Computed values

Compound & Symmetry & Theory & Lightness (L*) & CIE a* & b* value & C*$_{ab}$ \\
\hline
orthorhombic Cr$_{2}$O$_{3}$F & Imma, orthorhombic & r2SCAN+U & 42 & 1 & -8 & 8 \\
Zr3Ru2Pt & P4/mmm & r2SCAN & 74 & 3 & 2 & 3 \\